Computed values

Within r2SCAN+rVV10, an unsupported 6-cation-layer Hf0.5Zr0.5O2 (-111) slab cleaved from the monoclinic P21/c phase (interleaved Hf and Zr planes, top and bottom surfaces each with 2 H2O adsorbed per 44 Å² cell) (remark: not checked against measurements; sensitive to the arrangement of H) is found to have a mean bond length in cation layer 1 (counted from the face with the higher vacuum level) of 2.138 Å, a mean bond length in cation layer 2 (counted from the face with the higher vacuum level) of 2.133 Å, a mean bond length in cation layer 3 (counted from the face with the higher vacuum level) of 2.133 Å, a mean bond length in cation layer 4 (counted from the face with the higher vacuum level) of 2.133 Å, a mean bond length in cation layer 5 (counted from the face with the higher vacuum level) of 2.134 Å and a mean bond length in cation layer 6 (counted from the face with the higher vacuum level) of 2.136 Å.

Within r2SCAN+rVV10, the 6-cation-layer rutile (P42/mnm) GeO2(101) slab in vacuum (2×1 in-plane cell, uptake of 2 HF per face per 46 Å²) (remark: not checked against measurements) is found to have a mean bond length in cation layer 1 (counted from the surface, mean of both faces) of 1.863 Å, a mean bond length in cation layer 2 (counted from the surface, mean of both faces) of 1.887 Å and a mean bond length in cation layer 3 (counted from the surface, mean of both faces) of 1.888 Å.